{"compound": "TaTiW₂Mo₂", "space_group": "No. 139", "method": "DFT-HSE06", "density of states within about 0.4 eV of the Fermi level [states/eV per atom]": 0.669, "energy of mixing from TaW3Mo2 and TaTi3Mo2 in the P4/mmm structure [meV/atom]": -19.62}
{"compound": "MoSi₇C₈", "space_group": "No. 119", "system": "Ge on the Si site (GeSi) (site 1 of 2), on 1 of 14 sublattice sites", "method": "DFT-PBEsol", "density of states within about 0.4 eV of the Fermi level [states/eV per atom]": 0.260, "net spin moment of the cell [μB]": 0.000, "largest spin moment on one atom [μB]": 0.000}
{"compound": "WC-type ZrTe", "system": "Se on the Te site (SeTe), on 1 of 18 sublattice sites", "method": "SOGGA11", "density of states within about 0.4 eV of the Fermi level [states/eV per atom]": 0.314}
{"compound": "Ba₃Sr₃Ca", "space_group": "No. 176", "system": "Na on the Ca site (NaCa), 25% Na-doped", "method": "SOGGA11", "density of states within about 0.4 eV of the Fermi level [states/eV per atom]": 1.584}